Simulation summary

## triclinic Sn4PbAs2 (P1, #1)
PBEsol results
average volume per atom: 29.7 Å3/atom

## tetragonal Sr2Ni4Si3 (I-4m2, #119)
PET-OMat-S (machine-learned potential) results
ΔE_f: -0.36 eV atom⁻¹

## orthorhombic TiTaPt2AlCu3 (Pmm2, #25)
MACE-MPA-0 (machine-learned potential) results
ΔE_f: -0.37 eV atom⁻¹

## trigonal CuAuAgSn2 (P3m1, #156)
PBEsol results
average volume per atom: 19.9 Å3/atom